| Compound | Symmetry | System | Functional | Remark | Result |
|---|---|---|---|---|---|
| Co10 Hf1 Y1 | Pmmm, #47 | - | r²SCAN + SOC | - | Y orbital moment for magnetization along the a axis -0.018 Bohr magnetons; Hf orbital moment for magnetization along the a axis -0.039 Bohr magnetons; Y orbital magnetic moment (spin quantization axis along c) -0.015 Bohr magnetons; Hf orbital magnetic moment (spin quantization axis along c) -0.045 Bohr magnetons |
| Mg6ZnIn5 | P2/m | - | r2SCAN | - | lowest volume plasmon energy E_p 11.56 eV |
| Rb5LiO2Te | P4/mmm | Ba on Rb's site, site 4i at 0 0.5 0.26, in the growth that favours it most | r²SCAN+rVV10 with HSE06 band edges | further charges may be stable | defect formation energy with E_F halfway between the VBM and CBM 0.15 eV |
| chalcopyrite copper aluminium disulphide | - | sulfur on the aluminum site (SAl) | HSE06 | - | (0/+1) charge transition level above the VBM 0.48 eV; (0/+1) charge transition level below the CBM 2.68 eV |
| Au2 Ba1 F8 | I422, #97 | 197Au Mössbauer parameters | r2SCAN | - | quadrupole splitting (QS) at the Au site -2.22 mm/s; main component V_zz of the EFG tensor at Au -20.9 ×10²¹ V/m²; Au-site field-gradient asymmetry parameter 0.00 |
| Bi1 Pt1 Sr1 | Pnma, #62 | - | r²SCAN+rVV10 | - | main component V_zz of the EFG tensor at Pt 7.43 ×10²¹ V/m²; Pt-site field-gradient asymmetry parameter 0.48 |
| Hg3CdS4 | Pmn21 | - | r²SCAN+rVV10 | - | single-axis rms displacement u_rms (Hg, 0 K) 0.050 Å; single-axis rms displacement u_rms (Cd, 0 K) 0.049 Å; single-axis rms displacement u_rms (S, 0 K) 0.055 Å |
| stannite Cu₂HgGeS₄ | - | neutral germanium vacancy defect (VGe), germanium-rich environment | r2SCAN | ends as Cu on Ge's site beside a vacancy of Cu | defect formation energy 2.02 eV |
| Ba1 Br1 Co1 O2 | Cmcm, #63 | - | r²SCAN + SOC | - | MAE density 0.031 MJ/m³; magnetic anisotropy energy (MAE) 0.022 meV per magnetic atom |
| V3MoRu2 | P4/mmm | - | r²SCAN + SOC | - | Ru orbital moment for magnetization along the a axis 0.009 Bohr magnetons |
| Lu3 O6 Sc1 | R3̄, #148 | - | GW (G0W0@r²SCAN) | - | calculated bandgap 6.55 eV |
| Co1 Ti5 | P6₃/mmc, #194 | - | r²SCAN + SOC | - | Co orbital magnetic moment (spin quantization axis along c) 0.025 Bohr magnetons; Co orbital moment for magnetization along the a axis 0.015 Bohr magnetons |